{"compound": "Mo(110)-(2×1) with 0.5 ML of O in threefold hollow sites", "system": "surface Mo atom (bonded to 2 O and 10 Mo, and to O of the adsorbate; 1.1 Å below the adsorbate-free surface's top heavy atom) beside intact adsorbed benzaldehyde, surface concentration Γ = 0.89 nm⁻²", "method": "r2SCAN on r2SCAN+rVV10 geometries", "Bader charge of Mo (ground state) [e]": 0.83, "Bader charge of Mo (with the core hole, counting its charge) [e]": 0.36}
{"compound": "Si(100)-(2×1), with one F on each dimer atom", "system": "Mo atom (bonded to 2 O and 2 Cl) of intact adsorbed MoO2Cl2, coverage 0.85 per nm²", "method": "r2SCAN on r2SCAN+rVV10 geometries", "remark": "a bond of the surface opens; less sure, as electrons probably drifted into a level that the hole pulls down", "Bader charge of Mo (with the core hole, counting its charge) [e]": 1.68, "adsorbate's gain of Bader electrons with the core hole (which overstates the charge transfer)": 0.61}